We ran DFT-PBE on O3-NaCrO₂ (5 GPa) and found that its volume is 10.2 Å³/atom.